Calculated properties

At the r2SCAN+rVV10 level, Sc2Sn2O7(0 2 1) surface (No. 59) shows an ionization potential (IP) of 6.80 eV. According to r2SCAN+rVV10, NaLaCuTe4 (No. 129) has an enthalpy of formation of -0.97 eV/atom. According to r²SCAN, a neutral sulfur vacancy defect in RbGeS2 (No. 62) (S-rich limit) has a defect formation energy of 1.49 eV. According to r2SCAN+U, BaYFe2O5 (No. 51) has a rigidity modulus of 62 GPa and a tensile modulus of 163 GPa. At the r²SCAN level, Y5Ga3(10-11) surface (No. 193) shows a surface formation energy of 1.16 J m⁻². According to r²SCAN, Ba2ErO3Cl (P4/nmm) (no spin) has an atomic volume of 20.1 Å³/atom. According to HSE, AgZn2InS4 (No. 121) has a calculated smallest direct gap of 2.21 eV and a calculated energy gap including spin-orbit interaction of 2.20 eV. Experiment gives Ag0.5In0.5ZnS2 (alloy) an optical gap of 1.95 eV (solid solution of ZnS and AgInS2). According to r²SCAN, AgCdAlTe3 (No. 122) (elements: metals) has a lowest antisite pair formation energy of 0.20 eV. According to r²SCAN, Y3Au (Pnma) has a net spin moment of 0.12 μB per atom. At the HSE level, La2ZnO4 (No. 62) shows a calculated smallest direct gap of 4.44 eV. According to HSE, FeSn(BO3)2 (No. 148) has an atomic volume of 9.8 Å³/atom. According to G0W0 from r2SCAN, ilmenite-type MgSnO3 has a calculated difference between the direct and fundamental G0W0 band gaps without excitonic effects of 0.21 eV. According to r2SCAN+rVV10, a neutral mercury vacancy defect in CuHg2AlTe4 (No. 121) (Hg-rich limit) has a defect formation energy of 0.82 eV. At the r2SCAN+U level, Cu2NiSiO5 (C2/m) shows an atomic volume of 11.3 Å³/atom. According to r²SCAN, Dy2Ni2Cu (No. 71) has an atomic volume of 17.4 Å³/atom. According to r2SCAN+D4, the (001) surface of Nb3Se2 (I4/mmm) has a work function Φ of 4.01 eV.